Calculated properties

## rhombohedral double perovskite Ba2BiSbO6, tin-for-bismuth substitution
r2SCAN with HSE06 band edges results
classical barrier for nonradiative hole capture in charge state -1: 0.38 eV